{"compound": "o-hafnia", "space_group": "Pca2₁, orthorhombic", "system": "Y_Hf–Zr_Hf center, charge 0, spin 1/2, about C1 symmetry, nucleus: O with 3 Hf at 2.05 to 2.15 Å, 2.7 Å from the atom with the most spin", "method": "HSE06", "remark": "the electron may be partly the host's own", "oxygen-17 hyperfine interaction tensor eigenvalue closest to zero [MHz]": 0.94, "¹⁷O A-tensor eigenvalue of intermediate magnitude [MHz]": 1.15, "¹⁷O principal hyperfine coupling constant (largest in magnitude) [MHz]": -18.6, "core-polarisation term of the isotropic ¹⁷O HFCC [MHz]": 5.42}
{"compound": "sapphire (aluminum oxide)", "system": "C_O–F_O center, charge +1, spin 1, about C1 symmetry, nucleus: O with 4 Al at 1.86 to 2.09 Å, 2.56 Å from the atom with the most spin", "method": "HSE06", "remark": "the ground state is unsure", "oxygen-17 hyperfine interaction tensor eigenvalue closest to zero [MHz]": -12.7, "¹⁷O A-tensor eigenvalue of intermediate magnitude [MHz]": -13.3, "¹⁷O principal hyperfine coupling constant (largest in magnitude) [MHz]": -30.5, "core-polarisation term of the isotropic ¹⁷O HFCC [MHz]": 4.51}
{"compound": "wurtzite ZnO", "space_group": "P63mc", "system": "N on O's site next to Na on Zn's site, charge +2, spin 1, about C1 symmetry, nucleus: O with 4 Zn at 1.93 to 1.98 Å, 2.99 Å from the atom with the most spin", "method": "HSE06", "oxygen-17 hyperfine interaction tensor eigenvalue closest to zero [MHz]": -1.62, "¹⁷O A-tensor eigenvalue of intermediate magnitude [MHz]": -1.69, "¹⁷O principal hyperfine coupling constant (largest in magnitude) [MHz]": -5.84, "core-polarisation term of the isotropic ¹⁷O HFCC [MHz]": 0.92}
{"compound": "β-Ga2O3", "space_group": "C2/m", "system": "In on Ga's site next to Mg on Ga's site, charge 0, spin 1/2, on the Ga site with 6 O at a mean 2.00 Å and the Ga site with 6 O at a mean 2.00 Å, about C1 symmetry, nucleus: O with 3 Ga at 1.84 to 1.96 Å, 3.05 Å from the atom with the most spin", "method": "HSE06", "oxygen-17 hyperfine interaction tensor eigenvalue closest to zero [MHz]": 0.01, "¹⁷O A-tensor eigenvalue of intermediate magnitude [MHz]": 0.12, "¹⁷O principal hyperfine coupling constant (largest in magnitude) [MHz]": -11.3, "core-polarisation term of the isotropic ¹⁷O HFCC [MHz]": 2.95}
{"compound": "HfZrO4", "space_group": "Pc", "system": "F on O's site next to Ga on Hf's site, polar orthorhombic phase, Hf and Zr in alternate (001) planes, charge +1, spin 1/2, on the O site with 2 Hf and 1 Zr at a mean 2.11 Å, about C1 symmetry, nucleus: O with 2 Hf at 2.01 to 2.21 Å and 1 Zr at 2.16 Å, 2.68 Å from the atom with the most spin", "method": "HSE06", "remark": "a lower, rearranged state exists", "oxygen-17 hyperfine interaction tensor eigenvalue closest to zero [MHz]": 0.44, "¹⁷O A-tensor eigenvalue of intermediate magnitude [MHz]": 0.57, "¹⁷O principal hyperfine coupling constant (largest in magnitude) [MHz]": -24.4, "core-polarisation term of the isotropic ¹⁷O HFCC [MHz]": 6.83}
{"compound": "monoclinic zirconium dioxide", "space_group": "P2₁/c, monoclinic", "system": "In_Zr, charge 0, spin 1/2, about C1 symmetry, nucleus: O with 2 Zr at 2.02 to 2.15 Å and 1 In at 2.12 Å, 3.04 Å from the atom with the most spin", "method": "HSE06", "remark": "a lower, rearranged state exists", "oxygen-17 hyperfine interaction tensor eigenvalue closest to zero [MHz]": 1.16, "¹⁷O A-tensor eigenvalue of intermediate magnitude [MHz]": 1.34, "¹⁷O principal hyperfine coupling constant (largest in magnitude) [MHz]": -8.97, "core-polarisation term of the isotropic ¹⁷O HFCC [MHz]": 2.68}
{"compound": "cubic yttria", "space_group": "Ia-3, cubic", "system": "Fe_Y, charge -2, spin 3/2, on the Y site with 6 O at a mean 2.28 Å, about C1 symmetry, nucleus: O with 3 Y at 2.17 to 2.23 Å, 2.84 Å from the atom with the most spin", "method": "HSE06", "oxygen-17 hyperfine interaction tensor eigenvalue closest to zero [MHz]": -0.86, "¹⁷O A-tensor eigenvalue of intermediate magnitude [MHz]": -0.90, "¹⁷O principal hyperfine coupling constant (largest in magnitude) [MHz]": -4.65, "core-polarisation term of the isotropic ¹⁷O HFCC [MHz]": 0.72}
{"compound": "periclase (magnesia)", "system": "F_O–Ga_Mg center, charge +1, spin 1/2, about C4v symmetry, nucleus: O with 1 Ga at 1.94 Å and 5 Mg at 2.15 Å, 1.94 Å from the atom with the most spin", "method": "HSE06", "remark": "this charge is never the stable one", "oxygen-17 hyperfine interaction tensor eigenvalue closest to zero [MHz]": -25.6, "¹⁷O A-tensor eigenvalue of intermediate magnitude [MHz]": -25.6, "¹⁷O principal hyperfine coupling constant (largest in magnitude) [MHz]": -36.9, "core-polarisation term of the isotropic ¹⁷O HFCC [MHz]": 2.15}
{"compound": "alpha-quartz silicon dioxide", "system": "B_Si–S_O center, charge +2, spin 1/2, about C1 symmetry, nucleus: O with 2 Si at 1.62 Å, 2.83 Å from the atom with the most spin", "method": "HSE06", "oxygen-17 hyperfine interaction tensor eigenvalue closest to zero [MHz]": -10.2, "¹⁷O A-tensor eigenvalue of intermediate magnitude [MHz]": -10.3, "¹⁷O principal hyperfine coupling constant (largest in magnitude) [MHz]": -24.3, "core-polarisation term of the isotropic ¹⁷O HFCC [MHz]": 3.43}